Computed values

- tin dioxide (space group P4$_{2}$/mnm), As$_{i}$ diffusion, rutile, charge state +3: HSE06 (remark: r2SCAN's barrier changed by -0.36 eV from the smaller supercell to the larger, so it may not be converged in the cell's size) migration barrier in all three dimensions 1.61 eV
- alumina (space group C2/m), Sn$_{i}$ diffusion, θ-phase, charge state +4: r2SCAN (remark: r2SCAN's barrier changed by +0.51 eV from the smaller supercell to the larger, so it may not be converged in the cell's size; In r2SCAN a form with the displaced host atom further from the guest, or the host further rearranged, lies up to 0.4 eV below the lowest compact form; The r2SCAN search in 100 sites also met a path whose top is at only about 1.6 eV) [0 0 1] migration barrier 2.20 eV, upper bound on the migration barrier in the (1 0 0) plane 2.58 eV, upper limit of the migration energy for three-dimensional diffusion 2.76 eV
- ZnTe, O migration by the interstitial mechanism, zinc-blende, charge 0: RPA+ on HSE06's orbitals (remark: this method missed its lab check) migration energy for three-dimensional diffusion 0.97 eV
- InGaAs$_{2}$, K$_{i}$ diffusion, ordered zinc-blende, charge state +1: RPA+ on HSE06's orbitals (remark: The program warned of gap_may_close) migration energy for three-dimensional diffusion 1.02 eV
- zinc oxide, H$_{i}$ diffusion, wurtzite, charge state +1: RPA+ on r²SCAN's orbitals (remark: this method missed its lab check) migration energy for three-dimensional diffusion 0.74 eV
- titanium dioxide, v$_{Ti}$ migration, anatase, charge state -4: RPA+ on HSE06's orbitals (remark: not checked against measurements) migration barrier for the shortest hop (3.05 Å) 1.92 eV
- hafnium oxide (space group P2$_{1}$/c), Ni$_{i}$ diffusion, monoclinic, charge state +2: HSE06 (remark: At the highest saddle the closed shell isn't the lowest electronic state; If the spin changes on the way, to 2 unpaired electrons, the barrier in r2SCAN could be as low as 3.27 eV; If the spin changes on the way, to 2 unpaired electrons, the barrier in HSE06 could be as low as 3.10 eV) migration energy barrier E$_{m}$ parallel to the (1 0 0) plane 3.87 eV
- gallium arsenide, diffusion of Ga-site Ti via Ga vacancies, zinc-blende, charge state -2: RPA+ on r²SCAN's orbitals (remark: this method missed its lab check) migration energy for three-dimensional diffusion 1.87 eV
- ZrO2, Ge migration by the interstitial mechanism, monoclinic, charge +4: HSE06 (remark: this method missed its lab check) energy barrier for diffusion within the (1 0 0) plane 2.69 eV
- silicon, La$_{i}$ diffusion, diamond-cubic, charge state +3: CCSD(T) embedded in RPA+ (remark: At the highest saddle the closed shell isn't the lowest electronic state; If the spin changes on the way, to 2 unpaired electrons, the barrier in r2SCAN could be as low as 0.94 eV; If the spin changes on the way, to 2 unpaired electrons, the barrier in HSE06 could be as low as 1.17 eV; The program warned of gap_may_close) migration energy for three-dimensional diffusion 1.14 eV
- strontium titanate, C$_{i}$ diffusion, tetragonal, charge state +4: HSE06 (remark: r2SCAN's value in the smaller cell, where this and the later corrections are taken, differs from the larger cell's by 0.23 eV; this method missed its lab check) migration energy for three-dimensional diffusion 2.17 eV
- boron nitride, Ta$_{i}$ diffusion, zinc-blende, charge state +2, unpaired electrons: 1: r2SCAN (remark: this method missed its lab check) migration energy for three-dimensional diffusion 2.36 eV